Li4BaCd (P-3m1) by r2SCAN => magnetization M 0.00 μ_B/atom
LaDyAl2O6 (R32) by r2SCAN (remark: 4f moments left out) => magnetization M 0.00 μ_B/atom
Ba4Sb5Br2 (I4/mmm) by r2SCAN, for the best-conducting or the mean polarisation => Epl of the lowest plasmon mode (best-conducting or average polarization) 2.64 eV
cubic PtBi2 by r2SCAN => E_form -0.27 eV/atom